HSE06 on r2SCAN+rVV10 geometries run on unsupported (100) nanosheet comprising 6 cationic layers of antipolar Pbca-Hf0.5Zr0.5O2, cations ordered in alternating Hf and Zr planes, 3 H2O added to each face of the 27 Å² surface cell, Miller indices for a 10.0 × 5.2 × 5.1 Å cell (remark: the same calculation in r2SCAN+rVV10 missed its lab check; the bare film is only metastable) finished: energy change from the bare film (per H2O taken up, negative if favorable) = -1.191 eV
HSE06 on r2SCAN+rVV10 geometries run on unsupported (001) nanosheet comprising 6 cationic layers of t-ZrO2 (P42/nmc), reference cell for hkl: 3.6 × 3.6 × 5.2 Å, adsorbate loading per face: 2 HCl per 26 Å² (remark: not checked against measurements; the bare film is only metastable) finished: energy change from the bare film (per HCl taken up, negative if favorable) = -1.098 eV